{"formula": "N₆Nb₂Ta₃V", "sg": "P31m", "xc": "GGA-PBE", "ΔHf [eV/atom]": -1.2}
{"formula": "Al₂As₂In₃Sb₃(112̄0) slab", "sg": "R3m", "case": "6.7-Å-thick slab", "xc": "GGA-PBE", "CBM depth below vacuum [eV]": 4.5}
{"formula": "KNaO₆Sb₂", "sg": "R3", "case": "neutral potassium interstitial (Kᵢ), 30-atom supercell", "xc": "GGA-PBE", "largest displacement of a host atom [Å]": 2.136}
{"formula": "Se₄SnZr", "sg": "C2/m", "case": "two-dimensional crystal, 1-layer", "xc": "DFT-LDA", "cleaving energy [J/m^2]": 0.2}
{"formula": "In₃P₂Sb", "sg": "P3m1", "case": "substitutional sulfur on the antimony site (SSb), 1 of 4 replaced", "xc": "GGA-PBEsol", "cell parameter a [Å]": 4.289, "lattice parameter c [Å]": 10.49, "⟨dNN⟩ (dopant site, 4-fold coordination) [Å]": 2.653, "per-atom volume change ΔV/V0 [%]": -1.627}
{"formula": "N₄Nb₃Ta", "sg": "Pmm2", "xc": "TPSS", "average DOS within approximately ±0.4 eV of the Fermi level [states/eV per atom]": 0.196}
{"formula": "wurtzite ZnS", "sg": "P63mc", "measured": "band gap = 3.91 eV (2H, 2 K, gap at Gamma)", "xc": "r²SCAN+rVV10", "calculated largest spacing between adjacent energy levels near the Fermi level [eV]": 2.813, "calculated energy of the lowest unoccupied state relative to the highest occupied state [eV]": 2.813}
{"formula": "Si₄VW(110) slab", "sg": "C2/m", "case": "5.9-Å-thick slab", "xc": "DFT-LDA", "average DOS within approximately ±0.2 eV of the Fermi level [states/eV per atom]": 0.651}